DFT results

Compound & Symmetry & System & Functional & Result \\
\hline
Ni$_{5}$Co$_{5}$Fe$_{2}$ & C2/m & neutral Ni on the Co site (next to 5 Co, 2 Fe and 5 Ni), supercell size: 36 atoms & r2SCAN meta-GGA & mean outward NN displacement Δr around the defect -0.006 Å; maximum atomic displacement in the host lattice 0.039 Å \\
RuTi$_{5}$(10$\bar{1}$0) & P6$_{3}$/mmc & 9.4 Å thick layer & DFT (PBEsol) & workfunction 3.88 eV \\
MoPt2Si3 & Pmc21 & - & TASK & electronic DOS in a window of about ±0.4 eV centered on the Fermi energy 0.190 states/eV per atom \\
InTi$_{2}$Ba$_{3}$O$_{9}$ & P$\bar{3}$m1 & neutral Ti self-interstitial, supercell size: 30 atoms & DFT (PBEsol) & electronic DOS in a window of about ±0.4 eV centered on the Fermi energy 0.046 states/eV per atom; net magnetic moment of the simulation cell (spin only) 0.000 Bohr magnetons; largest atomic spin magnetic moment 0.000 Bohr magnetons \\